formula	system	method	remark	result
amorphous InGaZnO4 of low density (5.24 g/cm³)	O atom (of a hydroxyl; neighbours Ga at 1.88 Å (which has 4 O), In at 2.17 Å (5 O); H at 0.977 Å; 0.98 Å from the defect) at interstitial H (charge +1; as a hydroxyl; nearest metals Ga at 2.3 Å, Zn at 2.5 Å, In at 2.6 Å, Ga at 2.8 Å and Zn at 3.4 Å), 1 eV broadening, energy scale calibrated to ZnO's measured peak	r2SCAN with a full core hole	such values missed their lab check; a learned potential made the glass; includes a lasting rearrangement of the glass	X-ray absorption onset E_onset at the O K edge (0.25 Mb criterion) 533.68 eV; centroid energy of the O K-edge absorption spectrum between 528 and 548 eV 539.31 eV; O K-edge XANES peak energy (peak 1 of 2) 536.3 eV; O K-edge NEXAFS peak energy (2nd peak out of 2) 538.8 eV
non-crystalline In–Ga–Zn oxide with [In]:[Ga]:[Zn] = 1:3:6	O atom (neighbours Zn at 1.88 Å (which has 4 O), Zn at 1.94 Å (3 O), In at 2.11 Å (5 O), Zn at 2.41 Å (5 O); 3.21 Å from the defect) at an O vacancy (charge 0; the missing O was bonded to 1 Ga and 3 Zn; nearest metals Zn at 1.5 Å, Zn at 1.6 Å, Zn at 1.9 Å, Ga at 2.6 Å and Zn at 3.1 Å), 1 eV broadening, energy scale calibrated to ZnO's measured peak	LAK with a full core hole on r2SCAN geometries	such values missed their lab check; a learned potential made the glass; includes a lasting rearrangement of the glass	X-ray absorption onset E_onset at the O K edge (0.25 Mb criterion) 531.47 eV; centroid energy of the O K-edge absorption spectrum between 528 and 548 eV 538.36 eV; O K-edge XANES peak energy (peak 1 of 4) 533.5 eV; O K-edge NEXAFS peak energy (2nd peak out of 4) 536.3 eV; O K-edge absorption peak energy (3rd of 4 peaks) 539.6 eV; X-ray absorption peak energy Ep (O K edge, 4th of 4 peaks) 544.9 eV
amorphous In-Ga-Zn oxide (In:Ga:Zn = 5:1:6)	O atom (neighbours Zn at 1.96 Å (which has 4 O), Ga at 1.99 Å (3 O), Zn at 2.00 Å (4 O), Zn at 2.09 Å (4 O); 3.05 Å from the defect) at an O vacancy (charge 0; the missing O was bonded to 1 In, 1 Ga and 1 Zn; nearest metals Ga at 1.5 Å, Zn at 1.7 Å, In at 2.4 Å, Zn at 3.2 Å and In at 3.7 Å), 1 eV broadening, energy scale calibrated to ZnO's measured peak	r2SCAN with a full core hole	such values missed their lab check; a learned potential made the glass	X-ray absorption onset E_onset at the O K edge (0.25 Mb criterion) 532.20 eV; centroid energy of the O K-edge absorption spectrum between 528 and 548 eV 538.45 eV; oxygen K-shell absorption peak energy Ep (only peak) 536.4 eV
In-Ga-O in the amorphous phase (In:Ga at. ratio 1:1)	mean spectrum of 8 random O atoms, defect-free, quenched sample 1, 1 eV broadening, energy scale calibrated to ZnO's measured peak	r2SCAN with half a core hole	such values missed their lab check; a learned potential made the glass	X-ray absorption onset E_onset at the O K edge (0.25 Mb criterion) 531.58 eV; centroid energy of the O K-edge absorption spectrum between 528 and 548 eV 538.82 eV; O K-edge XANES peak energy (peak 1 of 2) 535.0 eV; O K-edge NEXAFS peak energy (2nd peak out of 2) 538.4 eV
non-crystalline In–Ga–Zn oxide with [In]:[Ga]:[Zn] = 10:1:1	O atom (neighbours Zn at 1.99 Å (which has 4 O), Zn at 2.07 Å (5 O), In at 2.13 Å (4 O), In at 2.16 Å (4 O); 2.43 Å from the defect) at an O vacancy (charge 0; the missing O was bonded to 4 In; nearest metals In at 2.0 Å, In at 2.0 Å, In at 2.5 Å, In at 3.0 Å and Zn at 3.4 Å), 1 eV broadening, energy scale calibrated to ZnO's measured peak	r2SCAN with half a core hole	such values missed their lab check; a learned potential made the glass; it may ionize in a larger cell	X-ray absorption onset E_onset at the O K edge (0.25 Mb criterion) 531.12 eV; centroid energy of the O K-edge absorption spectrum between 528 and 548 eV 538.24 eV; O K-edge XANES peak energy (peak 1 of 3) 536.0 eV; O K-edge NEXAFS peak energy (2nd peak out of 3) 540.8 eV; O K-edge absorption peak energy (3rd of 3 peaks) 542.6 eV
non-crystalline In–Ga–Zn oxide with [In]:[Ga]:[Zn] = 3:1:2	O atom (of a hydroxyl; neighbours In at 2.11 Å (which has 5 O), In at 2.14 Å (6 O); H at 0.988 Å; 0.99 Å from the defect) at interstitial H (charge +1; as a hydroxyl; nearest metals In at 2.4 Å, In at 2.6 Å, In at 2.8 Å, In at 2.9 Å and In at 3.4 Å), 1 eV broadening, energy scale calibrated to ZnO's measured peak	r2SCAN with a full core hole	such values missed their lab check; a learned potential made the glass	X-ray absorption onset E_onset at the O K edge (0.25 Mb criterion) 533.17 eV; centroid energy of the O K-edge absorption spectrum between 528 and 548 eV 539.36 eV; oxygen K-shell absorption peak energy Ep (only peak) 537.4 eV